First-principles data

| crystal | space group | case | theory | net spin on the atom (in its Voronoi cell) [electrons] |
|---|---|---|---|---|
| monoclinic HfO2 | P21/c, monoclinic | Sc incorporated on the Hf sublattice next to interstitial Li, charge +1, spin 1/2, about C1 symmetry, nucleus: O with 3 Hf at 2.04 to 2.16 Å, 2.73 Å from the atom with the most spin | r2SCAN on HSE06 geometries | 0.084 |